Simulation summary

AlB2-type HfB2 (space group P6/mmm) | rSCAN | density of states within about 0.2 eV of the Fermi level: 0.097 states/eV per atom
Mg6ZnSe7 (magnesium zinc selenide) (space group R-3m) | DFT-PBE | mean electron effective mass: 0.32 m_e
MoVS4 (space group P-6m2), +1% biaxial strain in the (0001) plane | DFT (r2SCAN) | net magnetic moment: 0.2 μB/atom
L10 NiFe (space group P4/mmm), -2% equibiaxial strain in (001) | DFT (LDA) | density of states within about 0.2 eV of the Fermi level: 0.731 states/eV per atom | mean Fermi velocity: 3.976 10⁵ m/s | spin polarisation near the Fermi level: -12.52 % | largest spin moment on one atom: 2.323 μB; vs observed: unstrained Fe0.5Ni0.5 (alloy, Fm-3m): ordered moment = 2.54 μB (single crystal, for Fe, 300 K, disordered, neutron scattering)
Sc2InGaN4 (scandium indium gallium nitride) (space group Pmm2) | DFT (r2SCAN) | calculated band gap: 2.0 eV
TiCl4 (titanium chloride) (space group P2/c), in the unit cell of HfCl4 | GLLB-SC (remark: doubtful) | hole mass (harmonic mean over directions): 2.314 m_e
ScLuAl2Se6 (scandium lutetium aluminum selenide) (space group P21/c) | DFT (r2SCAN) | mean distance from the Se site to its first shell of neighbours: 2.551 Å
Ga3AlP4 (gallium aluminum phosphide) (space group R3m), +6.75% [1-100]/[11-20] shear strain | DFT (r2SCAN) | calculated smallest direct gap: 1.837 eV